ZrScInAl (I4/mmm)
functional: TPSS
remark: doubtful: it includes the strain energy of another functional's geometry
E_mix (ref. Zr2InAl and Sc2InAl, both P4/mmm): 20.33 meV/atom